Simulation summary

amorphous SiO2 with 4.1 OH per nm², gain peak (mostly the antisymmetric deformation of CH3 bonded to N; the lower in wavenumber of 2 such) in the infrared difference spectrum (after less before, reacting groups only, field normal to the surface, 20 cm-1 line width) of the step O-H* + SiMe2(NMe2)2 → O-SiMe(NMe2)2* + CH4, 1.5 nm² cell
functional: r²SCAN+rVV10
remark: such values missed their lab check in r2SCAN+rVV10; one small patch, and a learned potential made the glass; the product may have lower forms
harmonic wavenumber: 1477 cm-1

bare Si(001) slab with the (2×1) reconstruction, band of the symmetric Si-H stretch of SiH2 bonded to two Ge (one mode per cell) at the reacting site after the step SiH2(g) → SiH2* (at neighbouring atoms of two dimers in one row (bare Ge and bare Ge)), 2.4 nm² cell
functional: GGA-PBEsol
remark: the product may have lower forms
harmonic wavenumber: 2077 cm-1